MACE-MPA-0 (machine-learned potential) run on Si3TiV4 (I4/mcm), under biaxial strain of -1.2% in the (001) plane finished: energy relative to the unstrained cell = 4.940 meV/atom, mean in-plane stress, positive in tension = -5.026 GPa
GW (G0W0 from PBE) run on O6PbSrTi2 (P4/mmm), under 20 GPa pressure finished: computed band gap = 3.1 eV [measured: Pb0.5Sr0.5TiO3 (alloy): optical gap = 3.55 eV (film)]
DFT-r2SCAN run on C8Si7Sn (Pm), +6.75% shear deformation between [010] and [001] finished: static dielectric constant = 11
revPBE run on BiSc6AlN8 (Pmm2) (remark: doubtful: it includes the strain energy of another functional's geometry) finished: formation energy = -1.2 eV per atom
DFT-PBEsol run on 4H-SiC (P63mc), +0.8% biaxial strain in the (11-20) plane finished: mean electron effective mass = 0.35 electron masses [measured: unstrained SiC (4H, P63mc): electron mass = 0.4 m_e (per valley with 3 valleys, used for Richardson constant on (0001))]
DFT-PBEsol run on FHfN (F-43m) finished: bulk modulus = 225 GPa
DFT (LDA) run on 3C-AlN finished: mean electronic relative permittivity = 4.578, long-wavelength refractive index (mean over directions) = 2.139, birefringence (extraordinary less ordinary index) = 0.000 [measured: electronic permittivity = 4.2 (zinc blende); AlN (P63mc): refractive index = 2.15 (at 413.3 nm)]
DFT-PBEsol run on rock-salt CHf, +2% uniaxial deformation along [001], cell otherwise fixed (remark: without LO-TO splitting) finished: highest zone-center phonon frequency = 465 cm⁻¹
PET-OMat-S (machine-learned potential) run on Si6VW2 (C2/m) finished: lowest optical phonon at the zone centre (negative if imaginary) = 125.3 cm⁻¹
PBE+U run on CdCr7O12 (Im-3) finished: volume = 10 Å³ per atom
DFT-PBEsol run on C2SiTi (P3m1), uniaxially strained by -2.4% along [11-20] finished: lattice constant a = 3.183 Å, lattice constant c = 15.93 Å, density = 3.618 g/cm³, mean distance to the nearest neighbour = 1.930 Å, shortest distance from Ti to its first shell of neighbours = 1.972 Å, longest distance from Ti to its first shell of neighbours = 2.071 Å
DFT-PBEsol run on GaNi2Al (Fm-3m) finished: volume = 12 Å³ per atom